DFT results

r2SCAN+SOC predicts that Zr3TiV6Ir2 (R3m) has a density of states within about 0.4 eV of the Fermi energy of 0.757 states/eV per atom and a formation energy referenced to the R-3m phases of Zr2V3Ir and Ti2V3Ir of 6.541 meV per atom.
r2SCAN gives Nb6VPd (100) (I4/mmm) (4.6-Å-thick slab) (remark: doubtful) a density of states within about 0.2 eV of the Fermi energy of 1.260 states/eV per atom.
SevenNet-l3i5 (machine-learned potential) gives PdCu5 (100) (Cmmm) (7.3-Å-thick slab) a surface energy of 1.48 J/m².
LDA gives ScCuOS (101) (P4/nmm) (16.5-Å-thick slab) a surface energy of 0.74 J/m².
PBEsol gives Al10AsP7Sb2 (Pm) a crystallographic density D_x of 3.798 g/cc, an average nearest-neighbor distance ⟨d_NN⟩ of 2.519 Å, a unit-cell edge length a of 6.264 Å, a unit cell dimension b of 3.609 Å, a unit-cell edge length c of 15.71 Å and an angle between the a and c axes of the conventional cell of 97.52 deg.
vdW-DF-C09 gives Ca5AuZn4 (P4/mmm) an elastic constant C33 of 57.86 GPa, an elastic constant C44 of 37.72 GPa and a ν (Hill average) of 0.267.
PBEsol predicts that CaIrGaSn (Cmc21) has a heat of formation of -0.61 eV per atom.
GW (G0W0@r2SCAN) gives trirutile ZnTa2O6 a calculated minimum vertical band gap of 4.423 eV. When ZnTa2O6 (Pbcn) is measured, the band gap is 4.36 eV.
PBEsol gives the point defect Sn_Sb in La3Mn2Sb3O14 (R-3m) (site fraction 1/6) a net spin magnetization integrated over the cell of 19 Bohr magnetons and a maximum local spin moment of 4.115 Bohr magnetons.
LDA predicts that the (10-10) surface of Mg6PtGa2 (P-62m) (20.1 Å film) has a density of states within about 0.2 eV of the Fermi energy of 0.412 states/eV per atom.
SevenNet-l3i5 (machine-learned potential) gives MgLaNO (Pca2_1) a G_VRH of 38.75 GPa, a Young's modulus E in the Hill approximation of 102.8 GPa, a ν (Hill average) of 0.326, a polycrystalline longitudinal elastic wave velocity v_l of 5.476 km/s, a speed of sound (shear waves, polycrystal) of 2.782 km/s and a Debye temperature from elastic constants of 368.2 K.
r2SCAN gives Ba2ZnBi2 (100) (Cmc2_1) (9.7-Å-thick slab) a calculated energy gap of 0.64 eV.
r2SCAN gives Nb2W2Mo3 (100) (C2/m) (9.9-Å-thick slab) an E_vac − E_F of 3.91 eV.
PBEsol predicts that the point defect Sn_Ta (site 2 of 2) in anosovite-type Ta3N5 (site fraction 1/18) has a calculated largest gap near E_F of 1.340 eV and a calculated occupied-unoccupied gap of 0.000 eV.
PBEsol gives the neutral point defect P_Cu in UCu2P2O10 (C2/m) (30-atom supercell, referenced to the pure elements) an E_form of -0.52 eV.
HSE06 gives the point defect Au_Fe in L12 Fe3Ga (Pm-3m) (site fraction 1/24) (remark: doubtful: the cells may differ in a second way, such as a distortion that only some of them made, so their differences needn't come from the stated change) a density of states within about 0.4 eV of the Fermi energy of 0.376 states/eV per atom, a DOS spin polarization near E_F of -25.71 %, a net spin magnetization integrated over the cell of 65.87 Bohr magnetons and a maximum local spin moment of 3.127 Bohr magnetons.